Calculated properties

r2SCAN predicts that RbTl₂F₈ (C2/m) has a Rb 4p electron count per atom (filled states) of 6.0, a DOS-weighted average of E − E_VBM over occupied Rb 4p states of -5.98 eV, a Tl 6s electron count per atom (filled states) of 0.6, a DOS-weighted average of E − E_VBM over occupied Tl 6s states of -4.37 eV, a Tl 6p electron count per atom (filled states) of 0.5 and a DOS-weighted average of E − E_VBM over occupied Tl 6p states of -2.31 eV.

r2SCAN gives FeAu₄ (I4/mmm) a DOS at E_F of 0.42 per eV per atom.

r2SCAN gives BaSr₂CaZn (P4/mmm) a volume-specific absorption cross-section σ_abs/V of a small sphere in H₂O (400–700 nm) of 56 μm²/μm³ and a volume-specific absorption cross-section σ_abs/V of a small sphere in H₂O (700–1350 nm) of 9.0 μm²/μm³.

r2SCAN gives NiCu₅Ge₂ (Pbam) a L* (CIELAB colour) of 83, a CIE a* of 1, a color parameter b* of 14 and a chroma C* of 14.

r2SCAN gives Au₈Zn₃In₂ (Cmmm) a resistivity–mean free path product along the worst axis of 11.9 ×10⁻¹⁶ Ω m².

r2SCAN+rVV10 shifted to the HSE06 gap predicts that RbIrSe₂ (P-3m1) has a zero-frequency electronic refractive index of 2.87, an electronic part of the relative permittivity (ε_el) of 8.24, a refractive index at 589 nm of 3.33, a zero-frequency electronic birefringence Δn(0) of 0.493, a Δn(589 nm) of 0.671 and a direct absorption onset at α = 1 μm⁻¹ of 2.22 eV.

r2SCAN shifted to the HSE06 gap gives YZr₃F₁₅ (P-1) a direct absorption onset at α = 1 μm⁻¹ of 8.23 eV, a calculated absorption onset energy minus bandgap of 0.11 eV, a direct absorption onset at α = 10 μm⁻¹ of 8.65 eV, a direct absorption coefficient at 589 nm of 0.00 per μm and a limiting efficiency of a 0.5-micrometre-thick solar cell based on the direct absorption spectrum of 0.0 %.

r2SCAN gives Sr₃TeO₆ (strontium orthotellurate) (P-1) a m_e* at 15° from the ab-plane normal of 0.52 m_0, an electron mass 22° off the [1−10] direction of 0.54 m_0 and an electron mass 26° off the [110] direction of 0.55 m_0.

r2SCAN+rVV10 predicts that K₃LaAc₂S₆ (C2/m) has a La–S nearest-neighbor distance of 2.92 Å, an Ac–S nearest-neighbor distance of 2.98 Å and a K–S nearest-neighbor distance of 3.23 Å.

r2SCAN predicts that YZnAl3 (I4mm) has a formation energy of -0.39 eV/atom.

r2SCAN gives Mg₂Pd₄AuSb (R-3m) a volume-specific absorption cross-section σ_abs/V of a small sphere in H₂O (400–700 nm) of 26 μm²/μm³ and a volume-specific absorption cross-section σ_abs/V of a small sphere in H₂O (700–1350 nm) of 6.6 μm²/μm³.

r2SCAN gives MgIn₃Sn₂ (Cmmm) an imaginary part of the interband dielectric function at 0.5 eV of 146, an imaginary part of the interband dielectric function at 0.75 eV of 121, an imaginary part of the interband dielectric function at 1 eV of 78, an imaginary part of the interband dielectric function at 1.25 eV of 51, an imaginary part of the interband dielectric function at 1.5 eV of 37 and an imaginary part of the interband dielectric function at 2 eV of 19.